| Compound | Symmetry | Functional | Result |
|---|---|---|---|
| Cs6PbS4 | P6_3mc, No. 186 | r²SCAN+rVV10 | calculated smallest valence-to-conduction band separation at the same k-point 1.95 eV; calculated energy gap including spin-orbit interaction 1.87 eV |
| La2Ni2SbAs | P-6m2, No. 187 | r2SCAN | stiffness matrix element C11 158 GPa; stiffness matrix element C12 93.6 GPa; stiffness matrix element C13 61.3 GPa; stiffness matrix element C33 121 GPa; stiffness matrix element C44 44.7 GPa |
| Sn3Se2S | Immm, No. 71 | r²SCAN+rVV10 | volume-normalized absorption cross section of a small nanosphere in water (400–700 nm) 8.3 μm²/μm³; volume-normalized absorption cross section of a small nanosphere in water (700–1350 nm) 2.3 μm²/μm³ |
| Cu3AgIn | C2/m, No. 12 | r2SCAN | Im ε_inter at ħω = 3 eV 9.7; Im ε_inter at ħω = 5 eV 4.5 |
| Y2Ti4Zn3N3 | C2/c, No. 15 | r2SCAN | calculated band gap 0.0 eV |
| Re2Al | I4/mmm, No. 139 | r2SCAN | shear modulus 154 GPa; modulus of elasticity 390 GPa; Poisson's coefficient ν 0.26; theoretical density 15.6 g/cm^3; B 274 GPa; universal anisotropy factor AU 0.74 |
| Sc4InC2As | P-6m2, No. 187 | r2SCAN | shear modulus 61.6 GPa; modulus of elasticity 153 GPa; Poisson's coefficient ν 0.24; theoretical density 4.68 g/cm^3; B 99.5 GPa; universal anisotropy factor AU 0.12 |
| CaPd4In2Al | R-3m | r2SCAN | 3p-projected electron count per Al site in the occupied bands 2.0; Al 3p-band center vs. EF (occupied states) -4.06 eV |